Relaxed structures from a DFT study of one B atom on free-standing monolayer 1H-MoS2 with O in place of one S of the upper face

They can include metastable forms, forms that only their symmetry keeps from distorting, and reference structures, such as a clean host or a free molecule. Many lattices were held, and may come from another functional. Learned potentials proposed many of the starting structures, and made any amorphous part.

A sheet (1 B, 27 Mo, 1 O and 53 S atoms, net moment 1 μB), relaxed in r2SCAN+rVV10:
82
Lattice="14.2902 8.2505 0 -14.2902 8.2505 0 0 0 17" pbc="T T F"
S -0.002 0.149 6.726
S -1.679 13.681 6.843
S 1.673 13.683 6.848
S -4.77 2.768 7.015
S -1.612 2.752 6.989
S 1.609 2.751 6.99
S 4.767 2.768 7.016
S -9.509 5.503 6.992
S -6.346 5.508 7.029
S -3.176 5.503 7.036
S -0.001 5.501 7.027
S 3.173 5.503 7.038
S 6.343 5.509 7.03
S 9.505 5.503 6.991
S -1.589 8.248 7.039
S 1.588 8.247 7.04
S -11.097 8.273 6.959
S -7.932 8.26 7.018
S -4.758 8.252 7.038
S 4.755 8.252 7.04
S 7.929 8.26 7.018
S 11.093 8.274 6.958
S -6.35 11.005 7.025
S -3.172 10.99 7.015
S 0 10.986 7.016
S 3.169 10.991 7.017
S 6.347 11.004 7.025
Mo -0.005 14.736 8.061
Mo -11.126 6.435 8.513
Mo 11.124 6.435 8.509
Mo -12.735 9.111 8.464
Mo 12.731 9.113 8.463
Mo -1.573 11.941 8.538
Mo 1.572 11.94 8.541
Mo -0.002 3.635 8.553
Mo -6.355 3.672 8.584
Mo -3.173 3.655 8.58
Mo 3.17 3.654 8.581
Mo 6.352 3.673 8.585
Mo -7.948 6.424 8.576
Mo -4.762 6.418 8.597
Mo -1.587 6.409 8.596
Mo 1.584 6.409 8.596
Mo 4.76 6.418 8.599
Mo 7.945 6.425 8.576
Mo -9.538 9.178 8.56
Mo -6.351 9.174 8.587
Mo -3.173 9.176 8.596
Mo -0.001 9.169 8.592
Mo 3.17 9.177 8.597
Mo 6.349 9.174 8.588
Mo 9.534 9.179 8.56
Mo -4.752 11.932 8.57
Mo 4.75 11.932 8.571
O 0 16.214 9.601
S -1.56 2.651 10.084
S 1.556 2.65 10.084
S -9.565 5.525 10.111
S -6.365 5.506 10.145
S -0.001 5.458 10.139
S 6.362 5.506 10.146
S 9.565 5.525 10.11
S -11.167 8.251 10.076
S -7.959 8.26 10.133
S 7.956 8.26 10.134
S 11.164 8.251 10.075
S -9.532 10.995 10.138
S -6.338 11.015 10.139
S -3.15 11.045 10.127
S -0.001 11.031 10.122
S 3.149 11.045 10.129
S 6.337 11.015 10.139
S 9.529 10.996 10.138
S -3.171 5.483 10.152
S 3.168 5.483 10.153
S -4.765 8.26 10.153
S -1.587 8.251 10.155
S 1.584 8.251 10.156
S 4.763 8.26 10.154
B 0.006 14.876 10.19
S -1.564 13.863 10.261
S 1.57 13.861 10.274

A sheet (1 B, 27 Mo, 1 O and 53 S atoms, net moment 1 μB), relaxed in r2SCAN+rVV10:
82
Lattice="14.2902 8.2505 0 -14.2902 8.2505 0 0 0 17" pbc="T T F"
S -1.629 13.714 6.347
S 1.625 13.714 6.347
S -1.601 2.73 6.426
S 1.597 2.73 6.426
S 4.761 2.748 6.43
S -9.528 5.504 6.415
S -6.359 5.497 6.424
S -3.184 5.492 6.422
S -0.002 5.486 6.418
S 3.179 5.492 6.423
S 6.353 5.498 6.425
S 9.523 5.503 6.414
S -4.777 8.242 6.419
S -1.595 8.237 6.41
S 1.591 8.237 6.41
S 4.772 8.243 6.42
S -11.135 8.277 6.428
S -7.954 8.253 6.428
S 7.949 8.253 6.429
S 11.13 8.277 6.428
S -6.36 10.997 6.42
S -3.192 10.981 6.4
S -0.002 10.982 6.393
S 3.188 10.982 6.401
S 6.355 10.997 6.421
S 9.525 10.999 6.43
S -0.002 16.495 6.427
Mo -0.003 14.584 7.838
Mo -1.599 11.907 7.943
Mo 1.594 11.907 7.944
Mo -1.579 0.926 7.992
Mo 1.575 0.926 7.992
Mo -3.18 3.665 7.988
Mo -0.002 3.651 7.979
Mo 3.175 3.666 7.989
Mo 6.351 3.666 7.986
Mo -11.129 6.424 7.963
Mo -7.947 6.415 7.982
Mo -4.771 6.413 7.982
Mo -1.592 6.409 7.975
Mo 1.587 6.409 7.976
Mo 4.766 6.413 7.983
Mo 7.942 6.415 7.982
Mo 11.124 6.423 7.961
Mo -9.54 9.17 7.993
Mo -6.36 9.165 7.982
Mo -3.182 9.159 7.97
Mo -0.002 9.157 7.962
Mo 3.177 9.159 7.971
Mo 6.355 9.165 7.983
Mo 9.535 9.169 7.993
Mo -4.763 11.913 7.97
Mo 4.758 11.914 7.971
Mo 7.935 11.916 7.986
O -0.008 0.204 9.357
S -1.59 2.756 9.55
S -6.36 5.5 9.544
S -3.179 5.503 9.542
S -0.002 5.492 9.534
S 3.174 5.503 9.542
S 6.355 5.5 9.544
S -11.138 8.239 9.545
S -7.947 8.247 9.545
S -4.767 8.249 9.537
S -1.588 8.248 9.528
S 1.584 8.248 9.529
S 4.762 8.249 9.539
S 7.942 8.247 9.545
S 11.135 8.239 9.543
S -6.345 11.001 9.539
S -3.17 10.999 9.523
S -0.002 11.002 9.504
S 3.166 11 9.524
S 6.341 11.001 9.54
S -4.747 13.75 9.527
S -1.554 13.764 9.488
S 1.549 13.765 9.488
S 4.742 13.751 9.528
S -4.769 2.752 9.551
S 1.586 2.756 9.55
S 4.765 2.753 9.551
B 0.024 0.146 10.653

A sheet (1 B, 27 Mo, 1 O and 53 S atoms, net moment 1 μB), relaxed in r2SCAN+rVV10:
82
Lattice="14.2902 8.2505 0 -14.2902 8.2505 0 0 0 17" pbc="T T F"
S -1.678 2.698 6.735
S 1.672 2.696 6.738
S -0.001 16.465 6.658
S -0.002 5.546 6.842
S -11.117 8.242 6.817
S 11.114 8.243 6.814
S -1.583 13.72 6.827
S 1.582 13.721 6.828
S -4.772 2.764 6.863
S 4.769 2.762 6.862
S -6.352 5.504 6.882
S -3.168 5.516 6.892
S 3.165 5.514 6.889
S 6.35 5.502 6.879
S -1.589 8.23 6.912
S 1.586 8.23 6.91
S -7.946 8.254 6.875
S -4.763 8.25 6.894
S 4.76 8.25 6.892
S 7.943 8.254 6.873
S -6.35 10.996 6.881
S -3.172 10.985 6.885
S -0.001 10.972 6.883
S 3.17 10.986 6.884
S 6.348 10.997 6.881
S -4.769 13.738 6.859
S 4.767 13.739 6.861
Mo -0.003 3.596 8.126
Mo -12.791 9.105 8.299
Mo 12.789 9.106 8.296
Mo -0.001 14.717 8.329
Mo -6.353 3.667 8.436
Mo -3.166 3.676 8.405
Mo 3.163 3.674 8.404
Mo 6.351 3.666 8.435
Mo -7.953 6.419 8.431
Mo -4.768 6.416 8.45
Mo 4.766 6.415 8.446
Mo 7.951 6.418 8.429
Mo -9.559 9.172 8.413
Mo -6.362 9.167 8.444
Mo 6.359 9.167 8.441
Mo 9.556 9.172 8.412
Mo -4.758 11.918 8.436
Mo -1.579 11.92 8.428
Mo 1.577 11.92 8.428
Mo 4.756 11.918 8.436
Mo -3.158 14.669 8.389
Mo 3.156 14.669 8.391
Mo -1.578 6.4 8.476
Mo 1.576 6.4 8.473
Mo -3.176 9.164 8.46
Mo -0.001 9.155 8.463
Mo 3.174 9.164 8.457
O -0.002 16.475 9.404
S -11.209 8.264 9.927
S 11.207 8.264 9.924
S -1.546 13.807 9.944
S 1.543 13.807 9.945
S -4.739 2.745 9.972
S -1.513 2.73 10.015
S 1.518 2.726 10.03
S 4.736 2.746 9.972
S -6.368 5.5 9.998
S -3.187 5.482 10.007
S 3.186 5.481 10.004
S 6.365 5.5 9.995
S 9.556 5.516 9.976
S -1.594 8.248 10.024
S 1.592 8.247 10.023
S 4.775 8.249 10.008
S -7.977 8.256 9.986
S -4.778 8.25 10.011
S 7.974 8.255 9.984
S -6.353 11.004 9.998
S -3.166 11.018 10.001
S -0.001 11.013 10.001
S 3.164 11.017 10
S 6.35 11.002 9.998
S 4.731 13.766 9.978
B 0.005 3.802 10.244
S -0.001 5.62 10.342

A sheet (1 B, 27 Mo, 1 O and 53 S atoms, net moment 1 μB), relaxed in r2SCAN+rVV10:
82
Lattice="14.2902 8.2505 0 -14.2902 8.2505 0 0 0 17" pbc="T T F"
S -0.015 16.478 6.709
S -1.636 2.699 6.813
S 1.67 2.686 6.761
S 0.004 5.556 6.791
S -11.123 8.234 6.842
S 1.575 13.72 6.85
S -6.354 5.481 6.895
S -3.185 5.464 6.897
S 3.2 5.491 6.867
S 6.367 5.485 6.888
S -7.947 8.237 6.888
S -4.765 8.23 6.898
S -1.598 8.219 6.89
S 1.602 8.227 6.884
S 4.774 8.241 6.893
S 7.955 8.241 6.894
S 11.13 8.248 6.866
S -9.512 10.993 6.871
S -6.345 10.981 6.892
S -3.171 10.977 6.891
S 0.001 10.964 6.884
S 3.175 10.979 6.889
S 6.356 10.983 6.896
S 9.535 10.99 6.898
S -4.759 13.729 6.878
S -1.578 13.721 6.852
S 4.765 13.726 6.875
Mo 0.034 3.641 8.155
Mo -12.79 9.102 8.337
Mo 3.175 3.667 8.404
Mo -7.952 6.402 8.445
Mo -1.602 6.368 8.433
Mo 1.614 6.374 8.417
Mo 4.777 6.401 8.445
Mo 7.955 6.402 8.446
Mo 0.002 9.13 8.446
Mo 12.774 9.118 8.385
Mo -9.555 9.158 8.429
Mo 9.553 9.154 8.448
Mo -7.935 11.9 8.447
Mo -4.755 11.901 8.448
Mo -1.575 11.904 8.437
Mo 1.578 11.904 8.435
Mo 4.758 11.902 8.448
Mo -3.156 14.654 8.418
Mo -0.002 14.713 8.362
Mo 3.157 14.654 8.409
Mo -3.158 3.634 8.458
Mo -4.769 6.394 8.456
Mo -6.359 9.15 8.452
Mo -3.174 9.146 8.455
Mo 3.177 9.148 8.452
Mo 6.362 9.151 8.455
Mo 7.94 11.9 8.457
O 0.003 16.47 9.45
S -11.197 8.245 9.948
S 1.516 2.679 10.05
S 4.736 2.735 9.985
S -6.365 5.487 10.012
S -3.183 5.471 10.013
S 3.192 5.474 9.993
S 6.365 5.484 10.005
S -7.971 8.241 9.999
S -4.769 8.233 10.013
S -1.582 8.206 9.999
S 1.586 8.201 9.997
S 4.771 8.233 10.01
S 7.964 8.234 10.008
S 11.186 8.228 9.975
S -6.349 10.986 10.009
S -3.16 10.992 10.007
S 0.003 10.978 9.999
S 3.163 10.992 10.005
S 6.347 10.986 10.013
S 9.536 10.978 10.012
S -4.735 13.743 9.996
S 4.734 13.748 9.993
S -1.544 13.781 9.969
S 1.548 13.784 9.964
S -0.009 5.403 10.096
S -1.668 2.6 10.291
B -0.116 3.545 10.28

A sheet (1 B, 27 Mo, 1 O and 53 S atoms, net moment 1 μB), relaxed in r2SCAN+rVV10:
82
Lattice="14.2902 8.2505 0 -14.2902 8.2505 0 0 0 17" pbc="T T F"
S -14.21 8.228 6.627
S -1.583 2.855 6.758
B -1.349 1.054 7.044
S 1.609 2.758 6.977
S 4.776 2.761 7.005
S -6.354 5.492 7.024
S -3.186 5.481 7.032
S -0.002 5.501 7.011
S 3.181 5.503 7.015
S 6.364 5.511 7.044
S -4.762 8.249 7.028
S -1.597 8.244 7.028
S 1.58 8.25 7.021
S 4.76 8.248 7.033
S -11.099 8.258 6.956
S -7.934 8.25 7.006
S -6.347 11.005 7.03
S -3.177 11.005 7.041
S -0.018 10.996 7.023
S 3.165 10.997 7.016
S 6.347 10.992 7.035
S 1.567 13.738 6.971
S 4.764 13.742 6.996
S -1.604 13.755 7.042
S 9.545 5.521 7.075
S 7.961 8.257 7.078
S 9.511 10.984 7.065
S 11.251 8.346 7.254
Mo 0.006 3.645 8.545
Mo -12.728 9.143 8.467
Mo -9.539 9.166 8.549
Mo 0.023 14.718 8.507
Mo 3.155 14.675 8.527
Mo -3.181 3.649 8.596
Mo 3.174 3.656 8.561
Mo -7.952 6.42 8.567
Mo -4.768 6.413 8.584
Mo -1.591 6.402 8.58
Mo 1.584 6.409 8.573
Mo 4.755 6.412 8.591
Mo 7.939 6.417 8.624
Mo -6.359 9.163 8.58
Mo -3.177 9.165 8.592
Mo -0.006 9.163 8.584
Mo 3.162 9.168 8.582
Mo 6.334 9.164 8.604
Mo -7.942 11.914 8.586
Mo -4.768 11.912 8.604
Mo -1.583 11.923 8.597
Mo 1.575 11.93 8.564
Mo 4.748 11.921 8.574
Mo 7.924 11.922 8.6
Mo 9.492 9.194 8.68
Mo -3.17 14.644 8.669
Mo 12.703 9.034 9.131
O -14.17 8.204 9.636
S 1.568 2.683 10.08
S -9.561 5.519 10.112
S -6.372 5.516 10.143
S -3.181 5.494 10.144
S 0.007 5.469 10.121
S 3.16 5.478 10.136
S -4.772 8.246 10.144
S -1.589 8.236 10.143
S 1.579 8.24 10.139
S -11.175 8.259 10.076
S -7.967 8.25 10.125
S -9.543 10.984 10.126
S -6.364 10.986 10.15
S 0.007 11.003 10.141
S 3.155 11.016 10.132
S -1.509 13.782 10.147
S 1.565 13.8 10.101
S -4.779 2.792 10.182
S -1.564 2.832 10.233
S 6.334 5.488 10.159
S 4.737 8.247 10.151
S 7.885 8.251 10.196
S -3.169 10.998 10.157
S 6.323 11.012 10.151
S -4.779 13.712 10.191
S 10.934 8.147 10.373

A sheet (1 B, 27 Mo, 1 O and 53 S atoms, net moment 1 μB), relaxed in r2SCAN+rVV10:
82
Lattice="14.2902 8.2505 0 -14.2902 8.2505 0 0 0 17" pbc="T T F"
S -0.382 16.253 6.532
S 1.487 2.647 7.017
B 0.577 1.082 7.078
S -1.658 2.784 7.147
S -4.801 2.771 7.241
S -3.197 5.522 7.246
S 0.007 5.528 7.228
S 9.485 5.488 7.239
S 11.016 8.263 7.164
S -0.002 10.987 7.224
S 3.181 11.006 7.248
S -1.633 13.687 7.157
S 1.602 13.746 7.17
S 4.763 2.767 7.345
S -9.513 5.521 7.26
S -6.363 5.523 7.281
S 3.187 5.484 7.299
S 6.34 5.499 7.306
S -11.099 8.31 7.312
S -7.949 8.279 7.316
S -4.779 8.261 7.29
S -1.599 8.26 7.255
S 1.596 8.253 7.261
S 4.761 8.258 7.282
S 7.911 8.255 7.263
S -6.368 11.002 7.304
S -3.198 10.989 7.256
S 6.344 11.013 7.268
Mo 12.742 9.121 8.586
Mo -0.03 14.735 8.601
Mo -0.001 3.649 8.73
Mo 11.116 6.43 8.733
Mo -6.359 3.68 8.827
Mo -3.182 3.663 8.776
Mo -4.763 6.42 8.837
Mo -1.592 6.415 8.798
Mo 1.586 6.419 8.82
Mo 7.942 6.432 8.833
Mo -3.174 9.173 8.83
Mo -0.002 9.175 8.806
Mo 3.168 9.187 8.826
Mo 6.349 9.186 8.835
Mo 9.525 9.181 8.791
Mo -4.757 11.928 8.83
Mo -1.585 11.925 8.775
Mo 1.569 11.942 8.771
Mo 4.753 11.935 8.818
Mo 3.152 14.679 8.784
Mo 1.632 1.003 8.885
Mo 3.213 3.713 8.93
Mo 6.362 3.679 8.885
Mo -7.945 6.432 8.85
Mo 4.761 6.441 8.858
Mo -9.524 9.181 8.895
Mo -6.348 9.175 8.869
O 14.276 8.255 9.647
S -1.55 2.64 10.247
S -0.016 5.459 10.332
S 11.221 8.272 10.265
S -0.001 11.03 10.345
S -1.525 13.838 10.259
S 1.488 13.837 10.271
S -4.744 2.752 10.361
S 1.551 2.811 10.395
S -6.352 5.503 10.4
S -3.157 5.473 10.366
S 6.365 5.535 10.417
S 9.574 5.536 10.358
S 3.171 5.556 10.437
S -11.138 8.196 10.439
S -7.931 8.247 10.436
S -4.744 8.249 10.407
S -1.577 8.244 10.371
S 1.575 8.261 10.376
S 4.758 8.288 10.401
S 7.964 8.274 10.382
S -6.319 11.018 10.424
S -3.146 11.028 10.374
S 3.141 11.044 10.364
S 6.34 11.023 10.388
S 4.719 13.766 10.373
S 4.787 2.763 10.468

A sheet (1 B, 27 Mo, 1 O and 53 S atoms, net moment 1 μB), relaxed in r2SCAN+rVV10:
82
Lattice="14.2902 8.2505 0 -14.2902 8.2505 0 0 0 17" pbc="T T F"
S 0.007 0.005 6.347
S -1.593 2.759 6.33
S 11.107 8.246 6.338
S -1.595 13.748 6.339
S 1.591 13.744 6.332
S 1.6 2.719 6.369
S -4.765 2.752 6.362
S 4.761 2.75 6.382
S -9.533 5.508 6.368
S -6.356 5.506 6.368
S -3.18 5.507 6.363
S 0.002 5.493 6.368
S 3.176 5.491 6.376
S 6.351 5.499 6.377
S 9.525 5.5 6.369
S 1.589 8.245 6.369
S 4.764 8.246 6.373
S -11.136 8.278 6.369
S -7.948 8.258 6.376
S -4.768 8.255 6.373
S -1.589 8.251 6.367
S 7.937 8.25 6.367
S -6.354 11.003 6.376
S -3.177 11.001 6.368
S 0 11 6.363
S 3.177 10.996 6.364
S 6.349 11.001 6.367
Mo -1.582 0.929 7.873
Mo 1.562 0.902 7.936
Mo -0.002 3.641 7.915
Mo -6.352 3.669 7.923
Mo -3.169 3.666 7.915
Mo 3.171 3.658 7.941
Mo 6.35 3.667 7.939
Mo -11.139 6.43 7.915
Mo -7.946 6.421 7.929
Mo -4.765 6.418 7.928
Mo -1.589 6.413 7.923
Mo 1.587 6.412 7.93
Mo 4.763 6.414 7.935
Mo 7.942 6.419 7.931
Mo 11.127 6.425 7.911
Mo -9.538 9.169 7.941
Mo -6.355 9.17 7.935
Mo -3.175 9.17 7.929
Mo 0.001 9.167 7.924
Mo 3.174 9.167 7.929
Mo 6.353 9.168 7.929
Mo 9.534 9.167 7.917
Mo -4.761 11.92 7.93
Mo -1.585 11.925 7.918
Mo 1.588 11.926 7.917
Mo 4.758 11.92 7.924
Mo 0.013 14.669 7.874
S -1.578 2.72 9.469
S 1.568 2.728 9.483
S -4.758 2.75 9.477
S 4.762 2.75 9.502
S -6.355 5.5 9.486
S -3.173 5.494 9.482
S -0.003 5.481 9.479
S 3.171 5.499 9.494
S 6.355 5.504 9.495
S 9.543 5.511 9.482
S -11.143 8.245 9.484
S -7.944 8.248 9.494
S -1.586 8.248 9.484
S 1.585 8.249 9.487
B 14.114 8.153 9.494
S -4.762 8.251 9.489
S 4.764 8.253 9.49
S 7.949 8.255 9.485
S 11.149 8.261 9.464
S -6.347 11.004 9.495
S -3.167 11.009 9.486
S 0.002 11.008 9.478
S 3.17 11.008 9.483
S 6.349 11.006 9.484
S -1.562 13.778 9.464
S 1.566 13.777 9.47
S 4.744 13.76 9.479
O 0.139 0.082 10.669

A sheet (1 B, 27 Mo, 1 O and 53 S atoms, net moment 1 μB), relaxed in r2SCAN+rVV10:
82
Lattice="14.2902 8.2505 0 -14.2902 8.2505 0 0 0 17" pbc="T T F"
S 0.388 16.273 6.57
S 1.572 2.783 7.022
S -10.917 8.216 6.975
S 1.726 13.587 6.969
S -1.629 13.751 7.025
S -9.437 5.449 7.083
S -0.038 5.488 7.131
S 3.169 5.497 7.101
S 6.348 5.509 7.124
S 9.515 5.537 7.131
S -7.865 8.243 7.102
S -1.598 8.248 7.123
S 1.58 8.229 7.11
S 4.758 8.228 7.137
S -4.749 8.267 7.137
S 3.223 10.935 7.101
S -9.499 11.013 7.082
S -6.338 11.017 7.112
S -3.176 11.008 7.101
S 0.004 10.97 7.08
S -4.79 2.768 7.238
S -1.713 2.793 7.195
S -6.324 5.492 7.162
S -3.206 5.534 7.165
S 7.895 8.261 7.167
S 11.01 8.334 7.198
S 6.374 10.981 7.162
B 13.765 8.526 7.983
Mo -12.565 9.111 8.414
Mo 0.136 14.565 8.412
Mo 3.161 3.64 8.625
Mo -11.063 6.386 8.566
Mo -9.475 9.158 8.625
Mo -1.57 11.943 8.623
Mo 1.626 11.873 8.623
Mo -0.04 3.636 8.67
Mo 6.353 3.67 8.666
Mo -7.917 6.423 8.682
Mo -1.604 6.439 8.705
Mo 1.579 6.4 8.668
Mo 4.745 6.391 8.686
Mo 7.911 6.419 8.707
Mo -4.771 6.461 8.727
Mo 11.112 6.468 8.672
Mo 3.165 9.136 8.683
Mo -6.333 9.191 8.684
Mo -3.163 9.196 8.686
Mo -0.002 9.163 8.664
Mo 6.309 9.152 8.727
Mo -4.754 11.934 8.669
Mo 4.77 11.895 8.681
Mo -6.378 3.684 8.752
Mo -3.204 3.775 8.788
Mo 9.42 9.143 8.789
Mo -2.023 1.173 8.946
O 0.036 16.475 9.306
S 1.57 2.597 10.113
S -11.132 8.229 10.108
S -1.463 13.844 10.108
S 1.605 13.767 10.112
S 3.147 5.443 10.219
S -9.543 5.509 10.203
S 0.01 5.48 10.223
S 1.568 8.229 10.233
S -7.933 8.268 10.231
S -1.577 8.282 10.249
S -9.544 10.983 10.194
S -6.344 11.027 10.234
S 0.008 11.023 10.192
S 3.166 10.982 10.23
S -3.138 11.054 10.219
S -4.745 13.751 10.225
S -4.81 2.781 10.322
S -6.369 5.539 10.285
S 6.328 5.475 10.251
S -3.193 5.61 10.317
S 4.715 8.212 10.263
S 7.836 8.212 10.316
S -4.755 8.312 10.263
S 6.31 10.997 10.285
S -1.598 2.939 10.43
S 10.944 8.167 10.426

A sheet (1 B, 27 Mo, 1 O and 53 S atoms, net moment 1 μB), relaxed in r2SCAN+rVV10:
82
Lattice="14.2902 8.2505 0 -14.2902 8.2505 0 0 0 17" pbc="T T F"
S 0.041 0.025 6.031
B 14.137 8.17 7.67
S -1.587 2.724 7.819
S 1.58 2.723 7.814
S -4.763 2.754 7.849
S 4.764 2.751 7.834
S -9.537 5.505 7.841
S -0.001 5.49 7.841
S 3.172 5.492 7.844
S 6.354 5.504 7.846
S 9.537 5.507 7.835
S -11.142 8.257 7.813
S -7.949 8.253 7.844
S 7.953 8.258 7.849
S 11.145 8.275 7.826
S -6.347 11.002 7.846
S -3.162 11.01 7.849
S 0.002 11 7.85
S -1.551 13.767 7.827
S 1.565 13.765 7.819
S -6.352 5.503 7.853
S -3.174 5.493 7.852
S -1.586 8.25 7.856
S 1.588 8.25 7.854
S -4.762 8.253 7.855
S 4.765 8.251 7.855
S 3.169 11.007 7.852
S 6.35 11.004 7.855
Mo 1.489 0.858 9.31
Mo -1.5 0.892 9.351
Mo -3.163 3.649 9.404
Mo -0.003 3.629 9.38
Mo 3.163 3.642 9.39
Mo -6.35 3.669 9.413
Mo 6.35 3.667 9.401
Mo -7.951 6.423 9.404
Mo -4.762 6.415 9.412
Mo -1.586 6.408 9.408
Mo 1.586 6.405 9.404
Mo 4.761 6.41 9.407
Mo 7.951 6.421 9.401
Mo 11.143 6.434 9.378
Mo -9.556 9.17 9.389
Mo -6.359 9.17 9.407
Mo -3.171 9.175 9.412
Mo 0.002 9.168 9.414
Mo 3.173 9.17 9.413
Mo 6.358 9.168 9.412
Mo 9.552 9.172 9.404
Mo -4.754 11.926 9.401
Mo -1.571 11.938 9.404
Mo 1.578 11.938 9.405
Mo 4.755 11.924 9.408
Mo 3.14 14.685 9.38
Mo 0.024 14.758 9.35
O 0.005 0.004 10.437
S 1.56 2.655 10.922
S 9.556 5.517 10.948
S -11.212 8.275 10.923
S 11.191 8.253 10.941
S -1.548 13.817 10.941
S -4.751 2.746 10.966
S -1.559 2.688 10.951
S 4.75 2.743 10.953
S -9.556 5.521 10.952
S -6.359 5.507 10.968
S -3.17 5.486 10.967
S 0.002 5.466 10.952
S 3.168 5.473 10.959
S 6.359 5.5 10.961
S -1.587 8.246 10.969
S 1.588 8.241 10.969
S 4.765 8.246 10.968
S -7.967 8.259 10.959
S -4.767 8.256 10.967
S 7.962 8.252 10.963
S -6.348 11.008 10.961
S -3.163 11.021 10.964
S 0.001 11.014 10.967
S 3.165 11.014 10.968
S 6.347 11.005 10.969
S 1.547 13.808 10.951

A sheet (1 B, 27 Mo, 1 O and 53 S atoms, net moment 1 μB), relaxed in r2SCAN+rVV10:
82
Lattice="14.2902 8.2505 0 -14.2902 8.2505 0 0 0 17" pbc="T T F"
S -0.055 0.206 6.522
S -1.635 2.777 6.839
S 1.617 2.853 6.753
S -11.08 8.255 6.784
S 1.685 13.641 6.77
S -6.355 5.476 6.917
S -3.192 5.495 6.902
S -0.005 5.544 6.858
S 3.2 5.547 6.873
S 6.38 5.52 6.919
S -7.921 8.233 6.883
S -4.769 8.235 6.916
S 11.112 8.198 6.934
S -1.596 8.252 6.921
S 1.589 8.273 6.924
S 4.774 8.272 6.939
S -9.494 11.018 6.852
S -6.329 11.001 6.918
S 6.343 10.99 6.94
S 9.515 10.975 6.927
S 4.782 13.733 6.889
S 7.959 8.25 6.952
S -3.161 10.999 6.968
S -0.032 10.999 6.995
S 3.153 10.991 6.953
S -1.559 13.72 7.003
S -4.72 13.754 6.977
Mo 0.238 14.949 8.071
Mo 1.549 0.985 8.223
Mo -1.504 0.918 8.341
Mo 0.007 3.678 8.366
Mo 3.181 3.682 8.388
Mo 1.593 6.415 8.444
Mo -9.538 9.172 8.395
Mo 3.154 14.668 8.38
Mo -3.175 3.659 8.455
Mo 6.352 3.666 8.453
Mo -7.948 6.412 8.462
Mo -4.772 6.399 8.474
Mo -1.593 6.403 8.454
Mo 4.771 6.423 8.471
Mo 7.951 6.417 8.507
Mo -3.195 9.134 8.492
Mo -0.01 9.134 8.506
Mo -6.364 9.156 8.466
Mo 3.175 9.168 8.505
Mo 6.362 9.168 8.508
Mo 9.56 9.159 8.5
Mo -4.768 11.898 8.512
Mo 1.568 11.901 8.514
Mo 4.747 11.921 8.489
Mo 7.935 11.907 8.491
Mo -1.622 11.859 8.604
Mo -3.143 14.643 8.559
O 0.093 0.089 9.329
B -0.343 13.806 9.688
S -1.525 2.706 9.948
S 1.572 2.709 9.895
S -11.218 8.298 9.874
S -4.74 2.749 10.042
S 4.732 2.738 9.968
S -9.581 5.539 10.003
S -6.367 5.498 10.036
S -3.168 5.476 10.023
S 0.008 5.459 9.98
S 3.17 5.472 9.995
S 6.34 5.485 10.035
S -4.797 8.219 10.037
S -1.605 8.2 10.045
S 1.592 8.207 10.045
S -7.989 8.257 10
S 11.25 8.278 10.013
S -6.386 10.982 10.037
S 9.5 5.489 10.077
S 4.768 8.239 10.055
S 7.966 8.254 10.066
S -3.244 10.905 10.091
S 0.009 10.911 10.101
S 3.171 11.01 10.065
S 6.343 11.01 10.056
S 1.468 13.813 10.094
S -1.866 13.534 10.478

A sheet (1 B, 27 Mo, 1 O and 53 S atoms, net moment 1 μB), relaxed in r2SCAN+rVV10:
82
Lattice="14.2902 8.2505 0 -14.2902 8.2505 0 0 0 17" pbc="T T F"
S 0 0.023 6.258
S -1.599 2.766 6.417
S 1.602 2.761 6.419
S -11.111 8.263 6.433
S 11.116 8.287 6.401
S -4.773 2.763 6.466
S 4.773 2.761 6.469
S -9.526 5.505 6.477
S -6.354 5.512 6.489
S -3.179 5.514 6.48
S -0.002 5.525 6.462
S 3.178 5.513 6.475
S 6.349 5.509 6.484
S -7.936 8.261 6.487
S -4.759 8.268 6.51
S -1.591 8.271 6.51
S 1.583 8.273 6.504
S 4.758 8.266 6.497
S 7.939 8.26 6.478
S -6.339 11.009 6.504
S 3.155 11.018 6.511
S 6.344 11.011 6.49
S -4.775 13.733 6.465
S -1.574 13.7 6.502
S 1.575 13.734 6.455
S -3.129 11.037 6.586
S -0.046 11.036 6.588
Mo -1.526 0.898 7.917
Mo 1.526 0.899 7.926
Mo 0 14.784 7.926
Mo -6.35 3.673 8.042
Mo -3.169 3.66 8.015
Mo 0.001 3.659 7.983
Mo 3.168 3.661 8.015
Mo 6.346 3.676 8.045
Mo -11.138 6.436 8.007
Mo -7.95 6.428 8.045
Mo -1.587 6.414 8.045
Mo 1.588 6.415 8.039
Mo 4.762 6.422 8.045
Mo 7.946 6.427 8.033
Mo 11.128 6.465 7.961
Mo -9.547 9.178 8.023
Mo 6.358 9.177 8.046
Mo 9.553 9.177 8.015
Mo -4.765 6.417 8.051
Mo -6.361 9.176 8.061
Mo -3.177 9.161 8.086
Mo 0 9.158 8.084
Mo 3.176 9.181 8.064
Mo -4.768 11.932 8.08
Mo 1.58 11.946 8.085
Mo 4.759 11.933 8.052
Mo -1.585 11.955 8.224
O -0.002 0.031 9.016
B -1.579 14.082 9.376
S -1.553 2.689 9.533
S 1.553 2.693 9.537
S -11.198 8.276 9.545
S 11.216 8.258 9.542
S -4.742 2.744 9.585
S 4.741 2.752 9.588
S -9.559 5.531 9.594
S -6.36 5.503 9.605
S -3.169 5.476 9.595
S 0.003 5.465 9.579
S 3.169 5.482 9.592
S 6.358 5.513 9.601
S 9.571 5.553 9.581
S -4.784 8.237 9.624
S -1.587 8.223 9.637
S 1.603 8.229 9.621
S -7.973 8.262 9.602
S 4.774 8.255 9.61
S 7.97 8.263 9.589
S -6.374 11.013 9.623
S 3.185 11.024 9.628
S 6.356 11.011 9.606
S 1.516 13.856 9.57
S -3.248 10.96 9.666
S 0.074 10.956 9.666
S -1.563 13.105 10.742
